DFT results

| Compound | Space group | Case | Functional | Displacement of Y from the lattice site [Å] |
|---|---|---|---|---|
| monoclinic HfO2 | - | substitutional yttrium on the hafnium site, charge -1 | r2SCAN meta-GGA | 0.04 |
| diamond-cubic Ge | Fd-3m | Y on Ge's site, charge +1, Y relaxed off the site | r2SCAN meta-GGA | 0.83 |
| InAs | - | substitutional yttrium on the indium site, neutral | r2SCAN meta-GGA | 0.00 |